Q: What does HSE06 give for MgSb2I2 [P-3m1]?
A: The calculated electronic band gap is 1.73 eV.

Q: What does HSE06 give for Tl4CdNb2O8 [P-1]?
A: The calculated electronic band gap is 3.40 eV.